First-principles data

MnSbTe4 (C2/m); r²SCAN+rVV10; mean Bader basin volume V_Bader of Mn: 12.9 Å3; mean Bader basin volume V_Bader of Sb: 24.4 Å3; mean Bader basin volume V_Bader of Te: 34.2 Å3
TiFe2B4 (Immm); DFT (r2SCAN); mean Bader basin volume V_Bader of Ti: 7.8 Å3; mean Bader basin volume V_Bader of Fe: 9.4 Å3; mean Bader basin volume V_Bader of B: 8.0 Å3
Ge4SiSe6 (Cc); r²SCAN+rVV10; mean Bader basin volume V_Bader of Ge: 23.0 Å3; mean Bader basin volume V_Bader of Si: 8.1 Å3; mean Bader basin volume V_Bader of Se: 33.2 Å3
Au2NbTa2 (I4/mmm); DFT (r2SCAN); mean Bader basin volume V_Bader of Ta: 16.2 Å3; mean Bader basin volume V_Bader of Nb: 16.2 Å3; mean Bader basin volume V_Bader of Au: 19.7 Å3
BaFe2P2O7F2 (Pmmn); r²SCAN+U; mean Bader basin volume V_Bader of Ba: 24.4 Å3; mean Bader basin volume V_Bader of Fe: 10.3 Å3; mean Bader basin volume V_Bader of P: 2.8 Å3; mean Bader basin volume V_Bader of O: 15.1 Å3; mean Bader basin volume V_Bader of F: 15.5 Å3
Ba7PdAu4 (Cm); DFT (r2SCAN); mean Bader basin volume V_Bader of Ba: 34.7 Å3; mean Bader basin volume V_Bader of Pd: 43.0 Å3; mean Bader basin volume V_Bader of Au: 48.0 Å3
Ga3CuSc4 (Pmm2); DFT (r2SCAN); mean Bader basin volume V_Bader of Sc: 12.7 Å3; mean Bader basin volume V_Bader of Cu: 23.8 Å3; mean Bader basin volume V_Bader of Ga: 25.8 Å3
GaAuSc4C2 (P-6m2); DFT (r2SCAN); mean Bader basin volume V_Bader of Sc: 10.6 Å3; mean Bader basin volume V_Bader of Au: 27.5 Å3; mean Bader basin volume V_Bader of Ga: 29.7 Å3; mean Bader basin volume V_Bader of C: 17.8 Å3
Sn3NiY (Pbcm); DFT (r2SCAN); mean Bader basin volume V_Bader of Y: 16.7 Å3; mean Bader basin volume V_Bader of Ni: 15.0 Å3; mean Bader basin volume V_Bader of Sn: 27.0 Å3
V10Ge6N (P-31m); DFT (r2SCAN); mean Bader basin volume V_Bader of V: 10.7 Å3; mean Bader basin volume V_Bader of Ge: 18.2 Å3; mean Bader basin volume V_Bader of N: 10.1 Å3
Pb3CaS4 (Cmmm); r²SCAN+rVV10; mean Bader basin volume V_Bader of Ca: 13.8 Å3; mean Bader basin volume V_Bader of Pb: 24.1 Å3; mean Bader basin volume V_Bader of S: 29.4 Å3
Ga4Cu2NiSr (R-3m); DFT (r2SCAN); mean Bader basin volume V_Bader of Sr: 20.5 Å3; mean Bader basin volume V_Bader of Ni: 12.7 Å3; mean Bader basin volume V_Bader of Cu: 15.2 Å3; mean Bader basin volume V_Bader of Ga: 18.4 Å3